Simulation summary

Crystal, Symmetry, Case, Functional, Remark, Result, experiment
Ti₂NbB₄ (100) surface, No. 71, 7.6 Å film, r2SCAN, -, calculated VBM–CBM gap 0.00 eV, -
BaLu2O4, I41/amd, "P substituting for O, 1 in 16", PBEsol, doubtful: two programs disagree under PBEsol, largest local spin magnetic moment μ_spin 0.530 μ_B, -
La2FeZnC, P4/mmm, -, r2SCAN, -, a-axis length 5.342 angstrom; unit-cell edge length c 3.662 angstrom, -
Li3VS3Se, R3m, -, PBEsol, -, electron effective mass 2.08 m₀, -
Pd₅Sn, No. 12, -, HSE12, -, calculated VBM–CBM gap 0.00 eV, -
TaNbW₂, No. 216, "point defect Zr_Nb, 1 in 8", HSE06, -, ΔE_sub 0.84 eV, -
Ti₃Ru₂ (101) surface, No. 123, 6.0 Å film, r2SCAN, -, WF 3.80 eV, -
KRbSn2O3, R-3m, -, HSE06, -, calculated VBM–CBM gap 1.75 eV, -
Zr₃FeAl₃Si₂ (101̄0) surface, No. 189, 11.4 Å film, PBEsol+DMFT, -, calculated VBM–CBM gap 0.00 eV, -
SbSeO, C2, "sheet, 4 layers", HSE06+D3(BJ), -, calculated VBM–CBM gap 1.76 eV, -
Ga₇As₅Sb₂, No. 1, "point defect V_Sb⁰ (site 2 of 2), 28-atom cell", optB88-vdW, -, calculated HOMO-LUMO energy gap ΔE_HL 0.000 eV, -
CdZn₃S₂Se₂ (010) surface, No. 8, 9.9 Å film, SOGGA, -, IP 5.74 eV, -
Ba2AuCu, Amm2, -, PBEsol, -, average volume per atom 31.4 Å3/atom, -
FeCo2Ni2, I4mm, "(110) surface, 5.2 Å film", EAM (force field), -, surface formation energy 1.90 J m-2, -
HfZrTi₄N₆, No. 156, -, r2SCAN+D3(BJ), -, electronic density of states near the Fermi level (within about 0.4 eV) 0.386 states/eV per atom, -
NpI₃, No. 63, "2D sheet, 2 layers", rVV10, -, IP 5.07 eV, -
BeCdHgTe3, Cm, "neutral Hg vacancy, 36-atom cell, from the pure elements", AM05, doubtful: it includes the strain energy of another functional's geometry, formation energy 1.76 eV, -
zircon-type ZrSiO₄, -, -, DD-r2SCANH, -, calculated largest gap near E_F 7.591 eV; calculated HOMO-LUMO energy gap ΔE_HL 7.591 eV, "band gap = 6.5 eV (body-centred tetragonal, approximate)"
K₂CaBr₄, -, "(100)-oriented film, about 12 Å thick (on the ordered crystal's own axes)", HSE06, -, EA 1.51 eV, -
CdIn₄Sb₄S (112̄0) surface, No. 160, 6.8 Å film, SG4, -, IP 4.67 eV, -
CaPd₄Bi₂ (100) surface, No. 136, 8.0 Å film, r2SCAN, -, mean nearest-neighbour (NN) spacing 2.709 angstrom; z_max − z_min of the slab's atomic positions 7.994 angstrom; shortest nearest-neighbor distance 2.614 angstrom, -
Am₄As₃P, No. 221, -, PBEsol, -, isotropic Poisson ratio (VRH) 0.250; v_L (polycrystal) 3.605 km s⁻¹; v_t (polycrystal) 2.082 km s⁻¹; θ_D from elastic constants 238.6 K, -
LiZnBO₃, No. 2, "point defect Ga_B (site 2 of 2), 1 in 8", optB88-vdW, doubtful: it includes the strain energy of another functional's geometry, ΔE_sub 3.16 eV, -
Th2Zn17-type Y₂Fe₁₇N₃, -, "point defect V_Fe⁰ (site 2 of 4), 44-atom cell", HSE06, -, net μ_spin per cell 94.03 μ_B; largest local spin magnetic moment μ_spin 3.235 μ_B, -
NpSe₃, No. 11, "2D sheet, 1 layer", rVV10+SOC, -, net magnetization 0.69 Bohr magnetons per atom, -
NaCoNi2O6, C2/m, "(010) surface, 12.5 Å film", PBEsol, -, surface formation energy 1.50 J m-2, -
BiSbIn₂O₆, No. 146, -, r2SCAN, -, average volume per atom 15.0 Å3/atom, -
Ti₃SnC, No. 63, "point defect V_Ti⁰ (15-fold site), 30-atom cell", r2SCAN, -, mean radial displacement of the defect's first coordination shell (positive outward) 0.037 angstrom; maximum host-atom displacement Δr_max 0.080 angstrom, -
CsVSSe₂ (100) surface, No. 2, 10.9 Å film, SOGGA, -, IP 3.83 eV, -
perovskite YGaO3, Pnma, "S substituting for O (4-fold site), 1 in 24", r2SCAN, -, ΔE_sub 4.64 eV, -
vacancy-ordered double perovskite Rb₂ZrCl₆ (111) surface, No. 225, 17.5 Å film, PBEsol, -, IP 6.89 eV, -
Ru₄FeGa₅ (101) surface, No. 123, 11.7 Å film, PET-OMat-S (machine-learned potential), -, surface formation energy 1.95 J m-2, -